Computed values

BaNiO2 in P3121 (spins up-up-down) was studied in LDA+U (remark: doubtful), where its total energy relative to the ferromagnetically initialised calculation equals 12.91 meV per Ni atom.
Within HSE06, HgZn$_{3}$S$_{2}$Se$_{2}$ in No. 160 is found to have a mean atomic volume of 22.9 Å³/atom.
Within r2SCAN+D3(BJ), C$_{8}$H$_{8}$O$_{2}$Se$_{2}$ in No. 2 (on the lattice of C8H8O2S2) is found to have an effective mass of electrons of 1.41 m0.
Within HSE06, CrZn$_{3}$ intermetallic in No. 139 (no spin) is found to have a DOS near E$_{F}$ (about ±0.4 eV) of 0.616 states/eV per atom.
Within r2SCAN+rVV10, boron monoselenide in No. 194 is found to have a longitudinal wave speed c$_{L}$ in a polycrystal of 6.377 km s⁻¹, a transverse sound velocity v$_{t}$ of the polycrystalline aggregate of 3.995 km s⁻¹ and a Debye temperature (elastic) of 552.5 K.
WPt6Zn in P4/mmm was studied in SCAN (remark: doubtful: it includes the strain energy of another functional's geometry), where its formation enthalpy equals -0.38 eV/atom.
RuGa$_{2}$ intermetallic in No. 70 (on the lattice of FeGa2) was studied in HSE06, where its average distance from each atom to its closest neighbor equals 2.477 Å and its average nearest-neighbor distance at the 10-coordinate Ru site equals 2.582 Å.
HgBr in I4/mmm was studied in evGW@r2SCAN, where its calculated band gap E$_{g}$ equals 4.14 eV.
CrO in P42/mmc (on the lattice of CuO) was studied in PBEsol, where its DOS near E$_{F}$ (about ±0.2 eV) equals 0.721 states/eV per atom, its mean Fermi velocity ⟨v$_{F}$⟩ equals 2.468 10⁵ m/s, its spin polarization P close to the Fermi level equals 50.90 % and its largest on-site spin moment equals 2.295 μB.
rubidium silver copper hydride (RbAgCu$_{2}$H$_{4}$) in No. 216 was studied in r2SCAN-L, where its formation enthalpy equals 0.16 eV/atom.
ScAl$_{2}$SiNO in No. 166 was studied in r²SCAN, where its formation enthalpy equals -1.44 eV/atom.
Within r2SCAN+rVV10, bismuth gallium arsenide (BiGaAs$_{2}$) in No. 160 is found to have a DOS near E$_{F}$ (about ±0.2 eV) of 0.165 states/eV per atom and a mean Fermi velocity ⟨v$_{F}$⟩ of 4.447 10⁵ m/s.